DFT results

scalar-relativistic r²SCAN gives an isolated F⁰–Ne⁰ atom pair (lowest electronic state found) an energy of the highest occupied orbital at an internuclear distance of 0.7 Å of -2.72 eV, an energy of the highest occupied orbital at an internuclear distance of 0.8 Å of -2.66 eV, an energy of the highest occupied orbital at an internuclear distance of 0.9 Å of -2.61 eV, an energy of the highest occupied orbital at an internuclear distance of 1 Å of -2.45 eV, an energy of the highest occupied orbital at an internuclear distance of 1.1 Å of -2.02 eV and an energy of the highest occupied orbital at an internuclear distance of 1.2 Å of -4.04 eV. transition-state theory on r²SCAN+rVV10 (no better than guessing on published processes) predicts that the initial uptake of bis(ethylcyclopentadienyl)ruthenium after the inhibitor 3-hexyne (100 Pa; a full layer wherever it stays) on clean Ru(0001) compared with amorphous TiO2 with an OH density of 4.1 nm⁻² (precursor at 10 Pa) (remark: this method missed its lab check on sticking probabilities; first steps on ideal surfaces, not a film's selectivity; one patch of a glass that a learned potential made; this approach missed its lab check on selectivity; uptake on Ru(0001) is rough; uptake on TiO2 is rough) has a log10 uptake rate on Ru(0001) minus log10 uptake rate on TiO2 at 150 °C of 18.9, a log10 uptake rate on Ru(0001) minus log10 uptake rate on TiO2 at 250 °C of -3.3 and a log10 uptake rate on Ru(0001) minus log10 uptake rate on TiO2 at 350 °C of -3.2. PBE0-D3(BJ)//ωB97X-D3(BJ) predicts that the gas-phase dissociative ionization e⁻ + Zn(NCO) → Zn + NCO⁺ + 2 e⁻ (remark: not checked against measurements) has a thermochemical threshold at 0 K of 13.72 eV. optB88-vdW//rev-vdW-DF2 predicts that the bond scission of adsorbed CH2CHCCH that gives CH2CHCC* and H* on molybdenum (111) (remark: the same calculation in rev-vdW-DF2 missed its lab check) has a forward activation barrier from the adsorbed reactant of 0.39 eV and a transition-state energy relative to the gas-phase reactant of -3.41 eV. RPBE//rev-vdW-DF2 predicts that CHCHC* → CCHC* + H* on Rh(111) precovered with 2.0 CN/nm² (1.01 nm² cell) has a forward activation barrier from the adsorbed reactant of 0.86 eV, a reverse barrier referenced to the products adsorbed separately of 0.48 eV and a change in apparent activation energy relative to the clean surface, both measured from the gas phase of 0.04 eV. r²SCAN+rVV10 predicts that the reaction HfCl4 → HfCl3* + Cl* at a full inhibitor layer of methanethiol (bound by MeSH → CH3S* + ½ H2; 8.1 per nm²) on bare tungsten(110) (1.48 nm² cell) (remark: not checked against measurements; a product has no bond to the surface, and might desorb; other bonds change too; the inhibitors move aside, over an unknown barrier) has a reaction energy before product desorption, relative to the separated reactants of -0.93 eV. a collision-limit estimate on ωB97M-V//PBE0-D3(BJ) gives the gas-phase reaction VF → V + F (remark: not checked against measurements; a ground state's spin is unsure) an upper-limit estimate of log10(k_∞ / s⁻¹) at T = 200 °C of -44.5, an upper-limit estimate of log10(k_∞ / s⁻¹) at T = 300 °C of -34.1 and an upper-limit estimate of log10(k_∞ / s⁻¹) at T = 400 °C of -26.8. rev-vdW-DF2//r²SCAN+rVV10 predicts that the reaction [C5H15N2Si]* + Ru(tmm)(CO)3 → [C5H15N2Si]Ru(tmm)(CO)2* + CO (Ru(tmm)(CO)3 = tricarbonyl(trimethylenemethane)ruthenium) at a full inhibitor layer of tris(dimethylamino)(methyl)silane (bound by SiMe(NMe2)3 + H* → SiC5H15N2* + C2H7N; 0.7 per nm²) on methylated a-SiO2 slab modeling SiOCH, bearing 2.8 Si-CH3 groups and 1.4 OH groups per nm² (1.45 nm² cell) (remark: not checked against measurements; one patch of a glass that a learned potential made; the slab may have a lower form) has a reaction energy before product desorption, relative to the separated reactants of 0.66 eV and a reaction energy to the fully separated products, referenced to the separated reactants of 0.86 eV. rev-vdW-DF2 predicts that atomic H adsorbed on Ni/Si-terminated NiSi(010) (axes b < a < c) has a shortest interfacial H–Si bond, adsorbate H to surface Si of 1.51 Å. LAK + Boltzmann transport with a constant relaxation time predicts that CsCl-type HfRu (r2SCAN structure) (remark: the same calculation in r2SCAN missed its lab check on Hall coefficients for a constant mean free path) has a normal Hall coefficient at 295 K (low field, negative for n-type conduction) of 6.18 ×10⁻¹⁰ m³/C. r2SCAN meta-GGA gives F on O's site in amorphous In-Ga oxide (In:Ga = 1:1) (charge +1, as a fluoride ion, with F bonded to Ga at 1.90 Å, In at 2.25 Å) (remark: a learned potential made the glass) a highest harmonic LVM wavenumber of the defect in a rigid host of 434 cm^-1 and an AIM charge q(F) of that atom of -0.80 e. rev-vdW-DF2 predicts that the decomposition of molecularly adsorbed CO to surface-bound C and O on the ruthenium (10-15) face with a pre-existing O adlayer of 14.8 atoms/nm² (1.35 nm² cell) (remark: the barrier may be too high, as the path starts above the reactants' lowest state; the surface itself rearranges; the layer rearranges into a higher form than its reference, and a lower one may exist; the search may have missed a lower arrangement of the layer) has a C-O bond length in the transition state (breaking bond) of 1.97 Å, a TS imaginary mode frequency with a frozen slab (absolute value) of 384 cm^-1, a Bader charge on the adsorbate in the transition state (net) of -1.09 e and an E_ZPE(TS) − E_ZPE(IS) of -0.07 eV. B2GP-PLYP-D3(BJ)//ωB97X-D3(BJ) predicts that the gas-phase dissociative electron attachment e⁻ + AlMe2(SiCl3) → AlMe2⁻ + SiCl3 (remark: not checked against measurements) has a thermochemical threshold at 0 K of 2.37 eV. r²SCAN+rVV10//rev-vdW-DF2 gives CH2 on Ir(111) with 7.8 preadsorbed CH per nm² (1.03 nm² cell) (remark: the same calculation in rev-vdW-DF2 missed its lab check on clean surfaces; an adsorbed state may be short-lived) a shift in adsorption energy vs. the clean surface (positive if weaker) of 0.32 eV. r²SCAN + Boltzmann transport with a constant mean free path predicts that orthorhombic NbRuP [Pnma, #62] (r2SCAN structure, axes b < a < c) (remark: not checked against measurements) has a transverse orbital magnetoresistance Δρ/ρ at Bλ = 100 T nm (averaged over three axes) of 2.0 %, a transverse orbital magnetoresistance Δρ/ρ at Bλ = 1000 T nm (averaged over three axes) of 69 %, a longitudinal Lorentz-force magnetoresistance Δρ/ρ_0 (three-axis mean, B × mean free path = 100 T nm) of 0.72 % and a longitudinal Lorentz-force magnetoresistance Δρ/ρ_0 (three-axis mean, B × mean free path = 1000 T nm) of 12 %. LAK on r²SCAN geometries predicts that an In atom (bonded to 5 O; 3.41 Å from the defect) at an O vacancy holding one H (charge +1; as H on metal; the missing O was bonded to 2 Ga and 1 Zn; nearest metals Zn at 2.2 Å, Ga at 2.2 Å, Ga at 2.4 Å, Zn at 2.8 Å and Ga at 3.2 Å) in glassy InGaZnO4 (remark: such values missed their lab check, which had only other elements; a learned potential made the glass) has a ¹¹⁵In nuclear quadrupole coupling constant (C_Q) of 151 MHz.